Calculated properties

Cs2LiLaSb2 (space group Ibam) | r²SCAN | density: 4.23 g/cm³ | cohesive energy: 2.87 eV/atom
trigonal CsAu<sub>3</sub>Te<sub>2</sub> (space group P-3m1, no. 164) | HSEsol | calculated band gap: 2.5 eV